Simulation summary

## ZnIrF6 (R-3, no. 148), (10-11) surface, terminated by half a layer of Zn over F
r2SCAN results
vertical relaxation of surface zinc (negative towards the centre of the slab): -1.23 Å

## BaRh2 (Fd-3m), (100) surface, ending in half a plane of Rh over Ba
r2SCAN results
surface formation energy: 0.99 J m⁻²

## wurtzite aluminum nitride (P63mc, no. 186), defect pair of Y at the Al position and C at the N position
HSE06 results
remark: C_N–Y_Al(+4) may not be converged; C_N(+5) may not be converged
binding energy (positive = bound) for Fermi energy at the valence band edge: 1.16 eV

## RbYS2 (R-3m, no. 166), Rb vacancy, at the chemical potential limit most favorable to the defect
r2SCAN+rVV10 with HSE06 band edges results
defect formation energy ΔHD,q (q = +1, EF = EV): 0.84 eV
defect formation energy ΔHD,q (q = 0, EF = EV): 1.18 eV
defect formation energy ΔHD,q (q = -1, EF = EV): 1.59 eV

## Ca0.246Ba0.754O (Fm-3m, no. 225), randomly substituted solid solution
r2SCAN results
enthalpy of mixing: 69.3 meV atom⁻¹
regular-solution interaction parameter: 0.747 eV per shared site
ρ: 5.51 g/cm^3
(V − V_Vegard)/V_Vegard: 1.3 %

## monoclinic hafnia, O vacancy migration, q=+2
RPA+ on r2SCAN's orbitals results
remark: not checked against measurements
migration barrier for the third-shortest hop (2.65 Å): 0.92 eV

## cubic silicon nitride, Si on the N site
r2SCAN with HSE06 band edges results
acceptor ionization energy (0/-1): 3.66 eV
charge-state transition level (0/-1) under the CBM: 1.09 eV

## AgVOF4 (P21/c), (100) surface, ending in F over AgO, from the bulk band edges
HSE06 results
E_vac − E_VBM: 7.99 eV

## Ag2MgGeO4 (I-4), (100) surface, ending in O over O and Ag2MgGe
r2SCAN results
ESS − EV (filled surface states): 0.41 eV
average surface stress (fxx + fyy)/2 (positive in tension): 0.4 N/m

## CuMoF6 (P-1, no. 2), (010) surface, terminated by F over F and F, from the bulk band edges
r2SCAN+U results
electron affinity: 6.60 eV

## zinc telluride (ZnTe) (F-43m, no. 216), O at the Te position
r2SCAN+rVV10 with HSE06 band edges results
acceptor ionization energy (0/-1): 1.62 eV
charge-state transition level (0/-1) under the CBM: 0.70 eV
charge-state transition level (-1/-2) referenced to the VBM: 2.03 eV
charge-state transition level (-1/-2) under the CBM: 0.29 eV

## ZnInGaO4 (R3m), Sb on Zn's site
r2SCAN with HSE06 band edges results
remark: further charges may be stable
emission FWHM at room temperature for hole capture in charge state +1: 0.56 eV